DFT results

kesterite-type ZnAg2GeS4, Sb_Ge defect / r2SCAN with HSE06 band edges / 300 K emission peak width (FWHM) for capture of a VBM hole by the 0 charge state 0.37 eV
scandium indium telluride (ScInTe3) (Cmc2_1), In_Te defect, Wyckoff position 4a (0, 0.06, 0.75) / r2SCAN+rVV10 with HSE06 band edges (remark: further charges may be stable) / 300 K emission peak width (FWHM) for capture of a VBM hole by the -1 charge state 0.27 eV
barium magnesium bismuth antimonide (Ba2MgBiSb) (Cmc2_1), V_Bi defect / r2SCAN+rVV10 with HSE06 band edges / 300 K emission peak width (FWHM) for capture of a VBM hole by the 0 charge state 0.26 eV
HfKS2F (P2_1/m), V_Hf defect / r2SCAN with HSE06 band edges / 300 K emission peak width (FWHM) for capture of a VBM hole by the -4 charge state 0.36 eV
α-FeP4, Ge_P defect, site multiplicity 4, Wyckoff letter e, coordinates 0.07 0.72 0.86 / r2SCAN with HSE06 band edges / full width at half maximum of the emission band at room temperature for electron capture at charge 0 0.33 eV
Ca2(C2O4)Cl2·2H2O (C2/m), S_O defect, 8j site at (0.11, 0.32, 0.99) / r2SCAN with HSE06 band edges (remark: further charges may be stable) / full width at half maximum of the emission band at room temperature for electron capture at charge +1 0.75 eV
bismuth scandium oxide (BiScO3) (R3c), Bi_Sc defect / r2SCAN with HSE06 band edges (remark: further charges may be stable) / full width at half maximum of the emission band at room temperature for electron capture at charge +2 0.75 eV
4H-SiC (P6_3mc), Ba_Si defect, Wyckoff position 2a (0, 0, 0) / DD-RSH-CAM / full width at half maximum of the emission band at room temperature for electron capture at charge 0 0.42 eV
AgBaSF (P4/nmm), F_S defect / r2SCAN with HSE06 band edges (remark: further charges may be stable) / 300 K emission peak width (FWHM) for capture of a VBM hole by the -1 charge state 0.44 eV
SrAl2O4 (P21), O vacancy, site 2a at 0.34 0.5 0.33 / r2SCAN with HSE06 band edges (remark: further charges may be stable) / full width at half maximum of the emission band at room temperature for electron capture at charge +1 0.75 eV
potassium protactinium tin sulfide (K3PaSn2S6) (C2/m), Sn_K defect, on the 4g position, fractional coordinates 0, 0.32, 0 / r2SCAN+rVV10 with HSE06 band edges (remark: further charges may be stable) / 300 K emission peak width (FWHM) for capture of a VBM hole by the 0 charge state 0.38 eV
bismuth platinum oxide (Bi2Pt2O7) (Fd-3m), Cl_O defect, 48f site at (0.42, 0.12, 0.12) / r2SCAN with HSE06 band edges (remark: further charges may be stable) / 300 K emission peak width (FWHM) for capture of a VBM hole by the 0 charge state 0.35 eV
K2Mg2AsP (P4mm), O on P's site / r2SCAN+rVV10 with HSE06 band edges / 300 K emission peak width (FWHM) for capture of a VBM hole by the 0 charge state 0.31 eV
Mg2ZnN2 (I4/mmm), C on N's site / r2SCAN with HSE06 band edges / 300 K emission peak width (FWHM) for capture of a VBM hole by the -1 charge state 0.34 eV
scheelite-type LaAsO4, Cl_O defect / r2SCAN with HSE06 band edges / 300 K emission peak width (FWHM) for capture of a VBM hole by the -1 charge state 0.74 eV
CaB4S7 (Pmn2_1), S_B defect, 4b site (0.12, 0.67, 0.37) / r2SCAN with HSE06 band edges (remark: further charges may be stable) / full width at half maximum of the emission band at room temperature for electron capture at charge 0 0.49 eV